## ordered Zr$_{0.75}$Ti$_{0.25}$PtPd$_2$ (space group I4/mmm, tetragonal)
HISS results
energy of mixing from ZrPtPd2 and TiPtPd2 in the P4/mmm structure: 2.870 meV/atom